TaTlRa2O6 (#225) by DFT-r2SCAN → a-axis lattice constant 8.518 angstrom